Computed values

Compound & Symmetry & Functional & Result \\
\hline
Fe2Co3 & R-3m & r²SCAN & mean Bader atomic volume of iron 10.9 Å³; mean Bader atomic volume of cobalt 11.6 Å³ \\
PbHgF6 & R-3 & r²SCAN & mean Bader atomic volume of lead 13.1 Å³; mean Bader atomic volume of mercury 18.2 Å³; mean Bader atomic volume of fluorine 16.0 Å³ \\
PrCuAl3 & I4mm & r²SCAN & mean Bader atomic volume of praseodymium 21.5 Å³; mean Bader atomic volume of copper 25.7 Å³; mean Bader atomic volume of aluminum 16.1 Å³ \\
Zr2VZnN & P4/mmm & r²SCAN & mean Bader atomic volume of zirconium 15.4 Å³; mean Bader atomic volume of vanadium 14.0 Å³; mean Bader atomic volume of zinc 22.2 Å³; mean Bader atomic volume of nitrogen 11.6 Å³ \\
Y6GaSn2 & P-62m & r²SCAN & mean Bader atomic volume of yttrium 20.8 Å³; mean Bader atomic volume of gallium 39.5 Å³; mean Bader atomic volume of tin 45.5 Å³ \\
Y3Cu4Ag2 & C2/m & r²SCAN & mean Bader atomic volume of yttrium 16.1 Å³; mean Bader atomic volume of copper 19.4 Å³; mean Bader atomic volume of silver 24.4 Å³ \\
La6Ru2Zn & C2/m & r²SCAN & mean Bader atomic volume of lanthanum 27.4 Å³; mean Bader atomic volume of ruthenium 26.4 Å³; mean Bader atomic volume of zinc 35.8 Å³ \\
Dy2TiO5 & Pnma & r²SCAN & mean Bader atomic volume of dysprosium 13.4 Å³; mean Bader atomic volume of titanium 7.6 Å³; mean Bader atomic volume of oxygen 14.5 Å³ \\
V12MoSn3 & Pmmm & r²SCAN & mean Bader atomic volume of vanadium 12.6 Å³; mean Bader atomic volume of molybdenum 20.3 Å³; mean Bader atomic volume of tin 22.0 Å³ \\
Cs3Mg2Br5Cl2 & I4/mmm & r2SCAN+rVV10 & mean Bader atomic volume of cesium 37.7 Å³; mean Bader atomic volume of magnesium 5.9 Å³; mean Bader atomic volume of bromine 36.0 Å³; mean Bader atomic volume of chlorine 37.3 Å³ \\
Y5Si4 & P41212 & r²SCAN & mean Bader atomic volume of yttrium 17.2 Å³; mean Bader atomic volume of silicon 31.1 Å³ \\
Ca2YAgS4 & P2/m & r²SCAN & mean Bader atomic volume of silver 19.3 Å³; mean Bader atomic volume of calcium 13.1 Å³; mean Bader atomic volume of yttrium 14.5 Å³; mean Bader atomic volume of sulfur 29.5 Å³ \\
ZrPdIn & P-62m & r²SCAN & mean Bader atomic volume of zirconium 15.3 Å³; mean Bader atomic volume of palladium 22.5 Å³; mean Bader atomic volume of indium 20.5 Å³ \\
AuGe2 & Pnnm & r²SCAN & mean Bader atomic volume of gold 22.8 Å³; mean Bader atomic volume of germanium 18.4 Å³ \\
Ti2RhPtAl2 & P-6m2 & r²SCAN & mean Bader atomic volume of titanium 10.5 Å³; mean Bader atomic volume of rhodium 25.6 Å³; mean Bader atomic volume of platinum 28.3 Å³; mean Bader atomic volume of aluminum 7.5 Å³ \\
Ti2PdN & R3m & r²SCAN & mean Bader atomic volume of titanium 9.6 Å³; mean Bader atomic volume of palladium 20.5 Å³; mean Bader atomic volume of nitrogen 11.0 Å³ \\
CoNiPt2 & Pmmm & r²SCAN & mean Bader atomic volume of cobalt 9.9 Å³; mean Bader atomic volume of nickel 10.1 Å³; mean Bader atomic volume of platinum 16.5 Å³ \\
La2YAg2Al7 & R-3m & r²SCAN & mean Bader atomic volume of lanthanum 23.1 Å³; mean Bader atomic volume of yttrium 17.8 Å³; mean Bader atomic volume of silver 25.6 Å³; mean Bader atomic volume of aluminum 18.8 Å³ \\
VPt9Sn2 & P4/mmm & r²SCAN & mean Bader atomic volume of vanadium 9.2 Å³; mean Bader atomic volume of platinum 17.1 Å³; mean Bader atomic volume of tin 13.6 Å³ \\
YBiRuO6 & P-31c & r²SCAN & mean Bader atomic volume of yttrium 12.4 Å³; mean Bader atomic volume of bismuth 16.7 Å³; mean Bader atomic volume of ruthenium 9.7 Å³; mean Bader atomic volume of oxygen 13.6 Å³ \\
InCrO4F & C2/m & r²SCAN & mean Bader atomic volume of indium 11.5 Å³; mean Bader atomic volume of chromium 7.3 Å³; mean Bader atomic volume of oxygen 17.7 Å³; mean Bader atomic volume of fluorine 16.6 Å³ \\
In2Sn & R-3m & r²SCAN & mean Bader atomic volume of indium 25.9 Å³; mean Bader atomic volume of tin 29.5 Å³ \\
CuPd2F6 & P42/mnm & r2SCAN+U & mean Bader atomic volume of copper 9.1 Å³; mean Bader atomic volume of palladium 14.7 Å³; mean Bader atomic volume of fluorine 13.1 Å³ \\
Zr2Rh3Ir3 & Pmmm & r²SCAN & mean Bader atomic volume of zirconium 11.3 Å³; mean Bader atomic volume of rhodium 15.6 Å³; mean Bader atomic volume of iridium 17.7 Å³ \\
ScAg2Zn10 & Fmmm & r²SCAN & mean Bader atomic volume of scandium 13.1 Å³; mean Bader atomic volume of silver 17.9 Å³; mean Bader atomic volume of zinc 15.3 Å³ \\
Li2CaNbF8 & I-4 & r²SCAN & mean Bader atomic volume of lithium 3.1 Å³; mean Bader atomic volume of calcium 10.9 Å³; mean Bader atomic volume of niobium 9.8 Å³; mean Bader atomic volume of fluorine 13.4 Å³ \\
Li2PbPuBr8 & P-1 & r2SCAN+U & mean Bader atomic volume of lithium 4.0 Å³; mean Bader atomic volume of lead 26.0 Å³; mean Bader atomic volume of plutonium 19.4 Å³; mean Bader atomic volume of bromine 42.1 Å³ \\
Nb4Ni5Sn5 & I-4 & r²SCAN & mean Bader atomic volume of niobium 15.6 Å³; mean Bader atomic volume of nickel 16.4 Å³; mean Bader atomic volume of tin 23.2 Å³ \\
CuNi3S8 & R-3 & r²SCAN & mean Bader atomic volume of copper 10.8 Å³; mean Bader atomic volume of nickel 10.3 Å³; mean Bader atomic volume of sulfur 18.0 Å³ \\
NH4Cu(HSeO3)2Cl & Pnma & r2SCAN+U & mean Bader atomic volume of nitrogen 15.7 Å³; mean Bader atomic volume of hydrogen 2.3 Å³; mean Bader atomic volume of copper 10.5 Å³; mean Bader atomic volume of selenium 16.0 Å³; mean Bader atomic volume of chlorine 33.6 Å³; mean Bader atomic volume of oxygen 15.1 Å³ \\
BaYbPBr & R3m & r2SCAN+rVV10 & mean Bader atomic volume of barium 28.6 Å³; mean Bader atomic volume of ytterbium 18.0 Å³; mean Bader atomic volume of phosphorus 36.2 Å³; mean Bader atomic volume of bromine 37.6 Å³ \\
Zr3MoAl8 & R3m & r²SCAN & mean Bader atomic volume of zirconium 16.5 Å³; mean Bader atomic volume of molybdenum 21.9 Å³; mean Bader atomic volume of aluminum 16.3 Å³ \\